Calculated properties

When a Hg-on-Ga substitution (site 2 of 3) in In5Ga3Se5S3 [P3m1, no. 156] (Hg doping level: 11.1%) is calculated with r²SCAN+D3(BJ)-ATM, the computed maximum gap around the Fermi energy is 0.495 eV and the computed energy gap between occupied and unoccupied states is 0.000 eV. When a (10-10)-oriented slab of ScAuSn (ca. 8 Å thick, in the ordered crystal's own setting, outermost Au sites occupied by Cu) is calculated with HSE06, the computed band-gap energy is 0.00 eV. We ran r2SCAN on the SrRhF6 (11-20) surface [R-3m, no. 166] (film 7.2 angstroms in thickness) and found that its highest spin magnetic moment among all atomic sites is 0.630 Bohr magnetons. We ran HSE06 on Sn substituting for As in La2Pd2PAsO2 [P4mm] (1 in 4) and found that its DOS within ~0.4 eV of E_F is 0.234 states/eV per atom. We ran PBEsol on a P-on-As substitution in Th3P4-type Pa3As4 (1 of 16 replaced) and found that its DOS within ~0.4 eV of E_F is 1.584 states/eV per atom. When Hf substituting for Ta (site 1 of 2) in Ta3Nb8 [C2/m] (16.7% Hf) is calculated with HSE06, the DOS within ~0.4 eV of E_F is 1.129 states/eV per atom. We ran r²SCAN+rVV10 on the Ir8Rh2Co (0 0 1) surface [C2/m, no. 12] (film 5.8 angstroms in thickness) and found that its surface energy γ is 3.51 J/m². When LaPtGe3 [P2/m, no. 10] is calculated with r2SCAN, the unit cell dimension a is 4.358 Å, the cell parameter along the b axis is 4.302 Å, the length of lattice vector c is 11.43 Å, the crystallographic density D_x is 8.710 g/cm3, the mean nearest-neighbor separation is 2.607 Å and the interaxial angle β in the conventional cell is 100.7 deg.